Simulation summary

| compound | symmetry | system | theory | result |
|---|---|---|---|---|
| Au2BaP4 | No. 70 | (010) biaxial strain, ε = +1% | HSE06 | calculated E_gap 0.67 eV |
| Cs2LiAg3F6 | C2 | - | HSE06+BSE | ground-state direct-exciton binding energy 1.184 eV |
| LiRhSe2 | No. 166 | - | GGA-PBEsol | lowest zone-centre optic mode frequency (negative when imaginary) 133.7 1/cm; energy at which optical absorption first reaches 10 per micrometre 1.031 eV; reflectance at 589 nm 45.97 %; n(589 nm) 3.765; k at 589 nm 2.273; n(193 nm) 1.865 |
| NiCu2Sn | Amm2 | on the lattice of AgCu2Sn | r²SCAN | mean density of states in a window of roughly ±0.2 eV centred on EF 0.532 states/eV per atom |
| KNa2PO3S | Cm | -0.5% biaxial strain in the (001) plane | HSE06 | calculated min. direct gap 5.716 eV |
| Hf4O | Pm-3m | - | HSE06 | K0 145 GPa |
| HfZn2Sb | I-4m2 | - | GGA-PBEsol | K0 107 GPa |
| chalcopyrite AuInTe2 | - | - | rev-vdW-DF2 | mean atomic volume 34.5 Å^3/atom |
| MoO6Ra2Y | No. 225 | (001) biaxial strain, ε = -1.5% | PET-MAD-S 1.6 (machine-learned potential) | mean atomic volume 15.0 Å^3/atom |
| HfSe2Te2W | No. 156 | in the VWSe2Te2 lattice | r2SCAN+rVV10 | calculated E_gap 0.00 eV |
| MgZn4Se5 | I-4m2 | -3% biaxial strain in the (001) plane | r²SCAN | energy relative to the unstrained structure 10.47 meV/atom; mean in-plane normal stress in the tension-positive convention -2.467 GPa |
| B4VZr2 | No. 71 | (001) biaxial strain, ε = +1.2% | HSE06 | mean density of states in a window of roughly ±0.2 eV centred on EF 0.380 states/eV per atom; energy relative to the unstrained structure 3.255 meV/atom; mean in-plane normal stress in the tension-positive convention 4.168 GPa |